{"formula": "HfGeS4", "sg": "No. 36", "xc": "HSE06", "calculated band gap E_g [eV]": 1.5}